displacement of 2 H2O from [Ni(H2O)6]²⁺(aq) by C10H8N2(aq) to form [Ni(C10H8N2)(H2O)4]²⁺(aq), ligand, in any protonation state: 2,2′-bipyridine; PBE0-D3(BJ)/SMD//B3LYP-D4 with 12 explicit outer waters (remark: the same calculation in ωB97M-V/SMD missed its lab check; the method's mean absolute error on like measurements is 2.2 log units); decadic logarithm of the complexation constant at 25 °C 12.3
aqueous equilibrium [Ru(H2O)6]³⁺ + C6H5O7³⁻ ⇌ [Ru(C6H5O7)(H2O)3] + 3 H2O, ligand, in any protonation state: citrate; ωB97M-V/C-PCM//B3LYP-D4 with no outer waters (remark: the same calculation in ωB97M-V/SMD missed its lab check); decadic logarithm of the complexation constant at 25 °C 63.1
the aqueous equilibrium [Ru(H2O)6]³⁺ + S2O3²⁻ ⇌ [Ru(S2O3)(H2O)5]⁺ + H2O, ligand, in any protonation state: thiosulfate; r2SCAN-D4/SMD//B3LYP-D4 with no outer waters (remark: the same calculation in ωB97M-V/SMD missed its lab check; the method's mean absolute error on like measurements is 8.8 log units); decadic logarithm of the complexation constant at 25 °C 34.3
the aqueous equilibrium [Ru(NH2OH)(H2O)5]³⁺ + NH2OH ⇌ [Ru(NH2OH)2(H2O)4]³⁺ + H2O, ligand, in any protonation state: hydroxylamine; PBE0-D3(BJ)/SMD//B3LYP-D4 with 12 explicit outer waters (remark: the same calculation in ωB97M-V/SMD missed its lab check; the method's mean absolute error on like measurements is 2.2 log units); decadic logarithm of the complexation constant at 25 °C 7.5
the aqueous equilibrium [Cu(H2O)4]⁺ + C3H4N2 ⇌ [Cu(C3H4N2)(H2O)2]⁺ + 2 H2O, ligand, in any protonation state: imidazole; DLPNO-CCSD(T)/CBS//B3LYP-D4 plus ωB97M-V/SMD solvation with no outer waters (remark: the same calculation in ωB97M-V/SMD missed its lab check; the method's mean absolute error on like measurements is 9.5 log units); decadic logarithm of the complexation constant at 25 °C 10.2
the aqueous equilibrium [Co(H2O)6]²⁺ + C3H6NO2⁻ ⇌ [Co(C3H6NO2)(H2O)4]⁺ + 2 H2O, ligand, in any protonation state: L-alaninate; LC-ωPBE-D3(BJ)/SMD//B3LYP-D4 with no outer waters (remark: the same calculation in ωB97M-V/SMD missed its lab check; the method's mean absolute error on like measurements is 8.8 log units); decadic logarithm of the complexation constant at 25 °C 15.2
[InF4(H2O)2]⁻ + F⁻ = [InF5(H2O)]²⁻ + H2O (aqueous); ωB97M-V/SMD//B3LYP-D4 with 12 explicit outer waters plus a DLPNO-CCSD(T) correction found without them (remark: the same calculation in ωB97M-V/SMD missed its lab check; the method's mean absolute error on like measurements is 2.3 log units); decadic logarithm of the complexation constant at 25 °C 0.6
displacement of 3 H2O from [Sn(H2O)5]²⁺(aq) by C2H8N2(aq) to form [Sn(C2H8N2)(H2O)2]²⁺(aq), ligand, in any protonation state: ethylenediamine; LC-ωPBE-D3(BJ)/SMD//B3LYP-D4 with no outer waters (remark: the same calculation in ωB97M-V/SMD missed its lab check; the method's mean absolute error on like measurements is 8.8 log units); decadic logarithm of the complexation constant at 25 °C 18.1
the aqueous equilibrium [Ni(H2O)6]²⁺ + C2H4N4 ⇌ [Ni(C2H4N4)(H2O)5]²⁺ + H2O, ligand, in any protonation state: 3-amino-1,2,4-triazole; r2SCAN-D4/SMD//B3LYP-D4 with 12 explicit outer waters (remark: the same calculation in ωB97M-V/SMD missed its lab check; the method's mean absolute error on like measurements is 1.9 log units); decadic logarithm of the complexation constant at 25 °C 4.9
aqueous complexation reaction [Ca(H2O)8]2+ + NH2OH = [Ca(NH2OH)(H2O)7]2+ + H2O, ligand, in any protonation state: hydroxylamine; ωB97M-V/SMD//B3LYP-D4 with 12 explicit outer waters (remark: this method missed its lab check; the method's mean absolute error on like measurements is 1.8 log units); decadic logarithm of the complexation constant at 25 °C 1.4; standard reaction Gibbs energy at 25 °C -8.2 kJ/mol
the aqueous equilibrium [Cu(H2O)6]²⁺ + C2H3N3 ⇌ [Cu(C2H3N3)(H2O)5]²⁺ + H2O, ligand, in any protonation state: 1,2,3-triazole; ωB97M-V/SMD//B3LYP-D4 with 12 explicit outer waters (remark: this method missed its lab check; the method's mean absolute error on like measurements is 1.8 log units); decadic logarithm of the complexation constant at 25 °C 2.9; standard reaction Gibbs energy at 25 °C -16.7 kJ/mol
reaction [Al(H2O)6]³⁺ + NH2OH ⇌ [Al(NH2OH)(H2O)5]³⁺ + H2O in aqueous solution, ligand, in any protonation state: hydroxylamine; DLPNO-CCSD(T)/CBS//B3LYP-D4 plus ωB97M-V/SMD solvation with no outer waters (remark: the same calculation in ωB97M-V/SMD missed its lab check; the method's mean absolute error on like measurements is 9.5 log units); decadic logarithm of the complexation constant at 25 °C 4.8
the aqueous equilibrium [Ru(H2O)6]³⁺ + Br⁻ ⇌ [RuBr(H2O)5]²⁺ + H2O; r2SCAN-D4/SMD//B3LYP-D4 with no outer waters (remark: the same calculation in ωB97M-V/SMD missed its lab check; the method's mean absolute error on like measurements is 8.8 log units); decadic logarithm of the complexation constant at 25 °C 13.9
reaction [In(H2O)6]³⁺ + S2O3²⁻ ⇌ [In(S2O3)(H2O)5]⁺ + H2O in aqueous solution, ligand, in any protonation state: thiosulfate; ωB97M-V/SMD//B3LYP-D4 with 12 explicit outer waters plus a DLPNO-CCSD(T) correction found without them (remark: the same calculation in ωB97M-V/SMD missed its lab check; the method's mean absolute error on like measurements is 2.3 log units; a structure keeps a stray imaginary mode); decadic logarithm of the complexation constant at 25 °C 5.9
ligand substitution in aqueous medium according to [Cu(H2O)4]⁺ + C3H3N2⁻ → [Cu(C3H4N2)(OH)] + 3 H2O, ligand, in any protonation state: imidazole; PBE0-D3(BJ)/SMD//B3LYP-D4 with no outer waters (remark: the same calculation in ωB97M-V/SMD missed its lab check; the method's mean absolute error on like measurements is 8.8 log units); decadic logarithm of the complexation constant at 25 °C 20.1
aqueous complexation reaction [Mn(H2O)6]2+ + NH2OH = [Mn(NH2OH)(H2O)5]2+ + H2O, ligand, in any protonation state: hydroxylamine; PBE0-D3(BJ)/SMD//B3LYP-D4 with no outer waters (remark: the same calculation in ωB97M-V/SMD missed its lab check; the method's mean absolute error on like measurements is 8.8 log units); decadic logarithm of the complexation constant at 25 °C 1.1